amorphous phase of InGaZnO4 (3 K/ps quench), Zn atom (neighbours O at 1.96, 2.01, 2.07, 2.15 and 2.16 Å; nearest metal Ga at 2.71 Å; 2.9 Å from the defect) at interstitial H (charge +1; as a hydroxyl; nearest metals In at 2.6 Å, Zn at 2.6 Å, In at 2.6 Å, Ga at 2.7 Å and Zn at 2.9 Å) | LAK on r²SCAN geometries (remark: such values missed their lab check; a learned potential made the glass; includes a lasting rearrangement of the glass) | zinc-67 quadrupolar coupling C_Q: 28.4 MHz | quadrupole asymmetry parameter η: 0.26